(In, Cl) co-doped rutile TiO2 with 2 In replacing Ti and 2 Cl replacing O in 8 formula units, lowest arrangement found, stress-free, space group Imma | HSE06 on r2SCAN+rVV10 geometries (remark: not checked against measurements) | calculated band gap 3.6 eV
α-cristobalite SiO2(101) slab bearing 4.9 single silanols (≡Si-OH) per square nanometer of surface, band of the antisymmetric Mo-Cl stretch of Cl bonded to Mo (one mode per cell) at the reacting site after the step O-MoCl4* + NH3 → O-MoCl3(NH2)* + HCl (earlier: MoCl5 binds at O-H and loses Cl as HCl), 1.6 nm² surface cell | DFT (PBEsol) (remark: the product may have lower forms) | mean length of the stretching bonds 2.265 Å
amorphous Al2SiO5, reaction Si-O + H2O → Si-OH + H-O of one molecule with one Si-O bond, at one 1.6 Å bond picked as typical, with the attacked Si bonded to 4 O, and the leaving O to 2 Si at an angle of 137° to the bond | r2SCAN on r2SCAN+rVV10 geometries (remark: barely checked against measurements; a learned potential made the glass; other bonds change too; probably about 0.2 eV too low, to judge by coupled cluster on molecules; the search is unsure in glasses with a metal; the attacked bond doesn't fully break; a higher saddle may lie on the way) | transition-state energy (relative to the free gas and the empty glass) 1.81 eV
CHCCCHO/Mo(110) | r2SCAN+rVV10//rev-vdW-DF2 (remark: the same calculation in rev-vdW-DF2 missed its lab check) | formation energy (against CH4(g), H2O(g) and H2(g)) 3.23 eV
clean Ru(0001) surface, reaction Ru(tmm)(CO)3 → Ru(tmm)(CO)2* + CO* (Ru(tmm)(CO)3 = tricarbonyl(trimethylenemethane)ruthenium) at a full inhibitor layer of ethanol (bound by EtOH → C2H5O* + ½ H2; 5.7 per nm²), less one molecule per cell,, surface cell area 1.57 nm² | rev-vdW-DF2//r2SCAN+rVV10 (remark: not checked against measurements; the inhibitors move aside, over an unknown barrier) | reaction energy (from the separated reactants to the adsorbed products) -1.29 eV
amorphous Ga-Zn mixed oxide with a molar Ga-to-Zn ratio of 2:1, Zn atom (bonded to 4 O at 1.99 to 2.03 Å), undefected host, quenched structure no. 2 | LAK on r2SCAN geometries (remark: such values missed their lab check; a learned potential made the glass) | quadrupole coupling C_Q of ⁶⁷Zn 8.8 MHz
amorphous 2:2:1 indium-gallium-zinc oxide, O atom (bonded to 1 In, 2 Ga and 1 Zn; 3.85 Å from the defect) at interstitial H (charge +1; as a hydroxyl; nearest metals Zn at 2.5 Å, Zn at 2.6 Å, Ga at 2.7 Å, In at 2.7 Å and In at 2.9 Å) | r2SCAN meta-GGA (remark: not checked against measurements; a learned potential made the glass; without the cell's charged background, about 0.2 eV higher per unit of positive charge; with the core hole its sign may differ) | initial-state O 1s binding-energy shift (relative to its element's mean in the defect-free film) 0.34 eV | initial-state O 1s binding-energy shift (relative to the same atom without the defect) 0.11 eV
the reaction CHCHCHC* → CCHCHC* + H* on Rh(211) | RPBE//rev-vdW-DF2 | activation barrier from the adsorbed reactant 0.65 eV
gaseous Si(CH2SiMe3)Cl3, name: trichloro(trimethylsilylmethyl)silane | ωB97X-D3(BJ) | Si-C distance (center to ligand) 1.825 Å | Si-Cl distance (center to ligand) 2.039 Å | smallest C-Si-Cl angle (at the central atom) 111 degrees | largest C-Si-Cl angle (at the central atom) 112 degrees | smallest Cl-Si-Cl angle (at the central atom) 107 degrees | largest Cl-Si-Cl angle (at the central atom) 108 degrees
Pt(MeCp)Me3 adsorbed on Si(100)-(2×1), with one F on each dimer atom, undissociated, 0.85 molecules/nm² | r2SCAN+rVV10 | net Bader charge on the adsorbate 0.08 e | vacuum level shift on adsorption -0.41 eV
amorphous 10:1:1 indium-gallium-zinc oxide, O atom (bonded to 4 In; 2.74 Å from the defect) at an O vacancy (charge 0; the missing O was bonded to 3 In; nearest metals In at 2.0 Å, In at 2.1 Å, In at 2.3 Å, In at 2.9 Å and Zn at 3.2 Å) | LAK on r2SCAN geometries (remark: such values missed their lab check; a learned potential made the glass; it may ionize in a larger cell) | quadrupole coupling C_Q of ¹⁷O 3.88 MHz
ZrCp(NMe2)3 adsorbed on bare AlN(10-10), undissociated, 0.59 molecules/nm² | HSE06-D3//r2SCAN+rVV10 (remark: not checked against measurements; partly dissociated, with a bond stretched by over 18%; at best metastable, as a reacted form is lower in r2SCAN+rVV10) | adsorption energy (negative if bound) -4.87 eV